TaTiN2 (I4_1/amd, #141), iron diffusion via vacancies, ordered alloy, substitutional on the N site, paired with a N vacancy; PBEsol on r²SCAN geometries (remark: not checked against measurements; activation energies built on it missed their lab check); migration barrier (along [010]): 2.14 eV; upper bound on the migration barrier (in all three dimensions): 2.22 eV; top of the highest hop in which the guest moves (above the lowest guest-vacancy pair): 0.93 eV